r2SCAN+rVV10 on rescaled PBEsol geometries gives the close-packed steps (A and B in turn) on the (0001) surface of Ru [P63/mmc] (unreconstructed, one layer high, from the vicinal (01-19) surface with terraces 10.5 Å wide, mean of two alternating steps) (remark: this method missed its lab check) a step energy per repeat unit along the edge of 618 meV and a step formation energy β per unit length of 228.9 meV/Å.
RPBE on rescaled PBEsol geometries predicts that B-steps, running along a close-packed direction with triangular microfacets, on the (111) surface of NiSi₂ (fluorite structure, unreconstructed, terrace ending in a whole Si-Ni-Si layer, one layer high, from the vicinal (110) surface with terraces 4.4 Å wide, third lowest-energy edge termination in PBEsol at midway chemical potentials, whose least coordinated atom is Si with 3 neighbours, with 1 more Si atom per period than the crystal and its terraces would have) (remark: the same calculation in r2SCAN+rVV10 missed its lab check) has an E_step per period (μ halfway between the pure-element limits) of 1338 meV, a ledge energy per unit length at the centre of the chemical potential window set by the pure elements of 345.5 meV/Å, a step formation energy per period in the Ni-rich limit (μ_Ni of pure Ni) of 1572 meV and a step formation energy per period in the Si-rich limit (μ_Si of pure Si) of 1103 meV.
RPBE on rescaled PBEsol geometries predicts that the open step edge parallel to [112̄] between (111) terraces of Cu [Fm3̄m, cubic] (no reconstruction, monolayer-high, from the (243) vicinal surface with 7.6 Å wide terraces) (remark: the same calculation in r2SCAN+rVV10 missed its lab check) has a step energy per repeat unit along the edge of 461 meV and a step formation energy β per unit length of 102.4 meV/Å.
RPBE on rescaled PBEsol geometries predicts that the step along [010] on the (100) surface of Al [Fm-3m] (unreconstructed, one layer high, from the vicinal (401) surface with terraces 8.0 Å wide) (remark: the same calculation in r2SCAN+rVV10 missed its lab check; not converged with the slab's thickness or the k-mesh) has a step energy per repeat unit along the edge of 182 meV and a step formation energy β per unit length of 44.9 meV/Å.
r2SCAN+rVV10 on rescaled PBEsol geometries predicts that the surface step with line direction [11̄0] on the (110) plane of WSi₂ (C11b structure, unreconstructed, one layer high, from the vicinal (1 1 -1) surface with terraces 7.8 Å wide, third lowest-energy edge termination in PBEsol at midway chemical potentials, whose least coordinated atom is W with 5 neighbours, with 1 fewer Si atom per period than the crystal and its terraces would have) (remark: this method missed its lab check; the unreconstructed terrace may be unstable against steps) has an E_step per period (μ halfway between the pure-element limits) of 1772 meV, a ledge energy per unit length at the centre of the chemical potential window set by the pure elements of 390.4 meV/Å, a step formation energy per period in the W-rich limit (μ_W of pure W) of 1525 meV and a step formation energy per period in the Si-rich limit (μ_Si of pure Si) of 2019 meV.
PBEsol predicts that the A step (close-packed, with a square microfacet) on the N-ended (111) surface of TiN [Fm-3m] (unreconstructed, one layer high, from the vicinal (335) surface with terraces 9.5 Å wide, lowest-energy edge termination in PBEsol at midway chemical potentials, whose least coordinated atom is N with 3 neighbours, with 0.33 fewer N atoms per period than the crystal and its terraces would have) (remark: the same calculation in r2SCAN+rVV10 missed its lab check; the unreconstructed terrace may be unstable against steps) has an E_step per period (μ halfway between the pure-element limits) of -900 meV, a ledge energy per unit length at the centre of the chemical potential window set by the pure elements of -302.4 meV/Å, a step formation energy per period in the Ti-rich limit (μ_Ti of pure Ti) of -1548 meV and a step formation energy per period in the N-rich limit (μ_N of pure N) of -252 meV.
RPBE on rescaled PBEsol geometries predicts that the surface step with line direction [11̄0] on the (110) plane of NiAl [Pm3̄m, cubic] ((3 3 1̄) vicinal, 8.6 Å terraces, step height 1 layer, no reconstruction, 2nd-lowest-energy edge termination (PBEsol, midpoint μ), min. CN = 7 at Ni, Al deficit 0.5 atoms/period vs bulk + terraces) (remark: the same calculation in r2SCAN+rVV10 missed its lab check) has an E_step per period (μ halfway between the pure-element limits) of 705 meV, a ledge energy per unit length at the centre of the chemical potential window set by the pure elements of 170.9 meV/Å, a step formation energy per period in the Ni-rich limit (μ_Ni of pure Ni) of 383 meV and a step formation energy per period in the Al-rich limit (μ_Al of pure Al) of 1027 meV.
r2SCAN+rVV10 on rescaled PBEsol geometries predicts that the surface step with line direction [001] on the (110) plane of RuAl [Pm3̄m, cubic] (vicinal (430), terrace width = 14.7 Å, step height = 1 layer, unreconstructed, minimum-energy edge termination (PBEsol, midpoint μ), CN_min = 8 (Al), Al excess vs bulk + terraces = 0.5 atoms/period) (remark: this method missed its lab check; the unreconstructed terrace may be unstable against steps) has an E_step per period (μ halfway between the pure-element limits) of -309 meV, a ledge energy per unit length at the centre of the chemical potential window set by the pure elements of -103.6 meV/Å, a step formation energy per period in the Ru-rich limit (μ_Ru of pure Ru) of 41 meV and a step formation energy per period in the Al-rich limit (μ_Al of pure Al) of -659 meV.
RPBE on rescaled PBEsol geometries predicts that the surface step with line direction [11̄1] on the (110) plane of W [Im3̄m, cubic] (no reconstruction, monolayer-high, from the (3 2 1̄) vicinal surface with 6.4 Å wide terraces) (remark: the same calculation in r2SCAN+rVV10 missed its lab check) has a step energy per repeat unit along the edge of 490 meV and a step formation energy β per unit length of 176.9 meV/Å.
LDA on rescaled PBEsol geometries gives the open step edge parallel to [112̄] between (111) terraces of Ir [Fm3̄m, cubic] (no reconstruction, monolayer-high, from the (465) vicinal surface with 13.6 Å wide terraces) (remark: the same calculation in r2SCAN+rVV10 missed its lab check) a step energy per repeat unit along the edge of 1460 meV and a step formation energy β per unit length of 311.6 meV/Å.
PBEsol gives the step along [1-11] on the (110) surface of Mo [Im-3m] (unreconstructed, one layer high, from the vicinal (5 4 -1) surface with terraces 11.5 Å wide) (remark: the same calculation in r2SCAN+rVV10 missed its lab check) a step energy per repeat unit along the edge of 455 meV and a step formation energy β per unit length of 168.1 meV/Å.
RPBE on rescaled PBEsol geometries predicts that the open step edge parallel to [11̄00] between (0001) terraces of Co [P6₃/mmc, hexagonal] (stepped (112̄4) face without reconstruction, monolayer steps, 2.5 Å terrace width, two alternating step edges averaged) (remark: the same calculation in r2SCAN+rVV10 missed its lab check) has a step energy per repeat unit along the edge of 759 meV and a step formation energy β per unit length of 174.3 meV/Å.
PBEsol predicts that B-steps, running along a close-packed direction with triangular microfacets, on the (111) surface of CoSi₂ (fluorite structure, unreconstructed, terraces terminated by a complete Si-Co-Si trilayer, single-layer step, from vicinal (553) with terrace width 14.1 Å, third most stable edge termination in PBEsol at mid-range chemical potentials, lowest-coordinated atom 4-fold Co, Si deficit of 1 per period relative to bulk plus terraces) (remark: the same calculation in r2SCAN+rVV10 missed its lab check) has an E_step per period (μ halfway between the pure-element limits) of 1561 meV, a ledge energy per unit length at the centre of the chemical potential window set by the pure elements of 415.6 meV/Å, a step formation energy per period in the Co-rich limit (μ_Co of pure Co) of 1124 meV and a step formation energy per period in the Si-rich limit (μ_Si of pure Si) of 1999 meV.
RPBE on rescaled PBEsol geometries gives the A-type step on the (111) surface of Rh [Fm3̄m, cubic] (no reconstruction, monolayer-high, from the (112) vicinal surface with 6.2 Å wide terraces) (remark: the same calculation in r2SCAN+rVV10 missed its lab check) a step energy per repeat unit along the edge of 454 meV and a step formation energy β per unit length of 167.0 meV/Å.
RPBE on rescaled PBEsol geometries predicts that the surface step with line direction [11̄1] on the (110) plane of MoSi₂ (C11b structure, unreconstructed, one layer high, from the vicinal (3 2 -1) surface with terraces 9.8 Å wide, third lowest-energy edge termination in PBEsol at midway chemical potentials, whose least coordinated atom is Mo with 5 neighbours, with 1 fewer Si atom per period than the crystal and its terraces would have) (remark: the same calculation in r2SCAN+rVV10 missed its lab check) has an E_step per period (μ halfway between the pure-element limits) of 1332 meV, a ledge energy per unit length at the centre of the chemical potential window set by the pure elements of 292.0 meV/Å, a step formation energy per period in the Mo-rich limit (μ_Mo of pure Mo) of 982 meV and a step formation energy per period in the Si-rich limit (μ_Si of pure Si) of 1681 meV.
LDA on rescaled PBEsol geometries predicts that the open step along [11-2] on the (111) surface of Al3Sc (L12 structure, unreconstructed, one layer high, from the vicinal (132) surface with terraces 5.8 Å wide, second lowest-energy edge termination in PBEsol at midway chemical potentials, whose least coordinated atom is Al with 6 neighbours, with 0.33 fewer Sc atoms per period than the crystal and its terraces would have) (remark: the same calculation in r2SCAN+rVV10 missed its lab check) has an E_step per period (μ halfway between the pure-element limits) of 1587 meV, a ledge energy per unit length at the centre of the chemical potential window set by the pure elements of 160.5 meV/Å, a step formation energy per period in the Al-rich limit (μ_Al of pure Al) of 1255 meV and a step formation energy per period in the Sc-rich limit (μ_Sc of pure Sc) of 1920 meV.